Rb2CoGe2O6 (C2221) by r2SCAN => net spin moment 0.3 Bohr magnetons per atom
MoVS4 (P-6m2, #187), at p = 1.5 GPa by LDA => net spin moment 0.0 Bohr magnetons per atom
NbTiO4 (I-4m2) by HSEsol => net spin moment 0.1 Bohr magnetons per atom
VW2NbS8 (P3m1, #156), +1.5% (0001) biaxial strain by vdW-DF2 => net spin moment 0.1 Bohr magnetons per atom